PET-MAD-S 1.6 (machine-learned potential) gives trigonal ordered CdS0.5Se0.5 (P3m1, trigonal) a polycrystalline shear modulus in the Voigt-Reuss-Hill approximation of 15.19 GPa, a Hill-averaged Young's modulus of 41.69 GPa, an elastic stiffness coefficient c11 of 76.16 GPa, an elastic stiffness coefficient c12 of 46.80 GPa, an elastic stiffness coefficient c13 of 39.46 GPa and an elastic stiffness coefficient c33 of 84.24 GPa.